Calculated properties

pseudomorphic Fe on Nb(110)
functional: r²SCAN+rVV10
epitaxial strain vs. relaxed bcc (110) of the film material (tension > 0): 15.4 %

pseudomorphic Fe film on fcc Co(110)
functional: r²SCAN+rVV10
biaxial misfit strain relative to fcc (110) at equal atomic volume (tensile positive): -2.6 %

epitaxial Rh strained to the in-plane lattice of W(100)
functional: r²SCAN+rVV10
epitaxial strain vs. relaxed fcc (100) of the film material (tension > 0): 18.0 %
epitaxial strain relative to bcc (100) at the same volume per atom (positive = tensile): 5.2 %

pseudomorphic Ag on bare TiN(111), ending in Ti
functional: r²SCAN+rVV10
epitaxial strain vs. relaxed fcc (111) of the film material (tension > 0): 3.6 %

pseudomorphic Pd on Cu(100)
functional: r²SCAN+rVV10
epitaxial strain vs. relaxed fcc (100) of the film material (tension > 0): -8.5 %

epitaxial Ru strained to the in-plane lattice of Os(0001)
functional: r²SCAN+rVV10
lattice mismatch strain with respect to the film's own hcp (0001) (positive for a film in tension): 1.3 %

epitaxial Cu strained to the in-plane lattice of Ir(111)
functional: r²SCAN+rVV10
epitaxial strain vs. relaxed fcc (111) of the film material (tension > 0): 7.7 %

epitaxial Au strained to the in-plane lattice of Pd(110)
functional: r²SCAN+rVV10
epitaxial strain vs. relaxed fcc (110) of the film material (tension > 0): -5.1 %

epitaxial Ru strained to the in-plane lattice of Ni(110)
functional: r²SCAN+rVV10
biaxial misfit strain relative to fcc (110) at equal atomic volume (tensile positive): -8.1 %

pseudomorphic Zn on clean MgO(100)
functional: r²SCAN+rVV10
epitaxial strain relative to bcc (100) at the same volume per atom (positive = tensile): -2.8 %

pseudomorphic Ni on Rh(111)
functional: r²SCAN+rVV10
epitaxial strain vs. relaxed fcc (111) of the film material (tension > 0): 9.3 %

epitaxial Ti strained to the in-plane lattice of Hf(0001)
functional: r²SCAN+rVV10
lattice mismatch strain with respect to the film's own hcp (0001) (positive for a film in tension): 8.8 %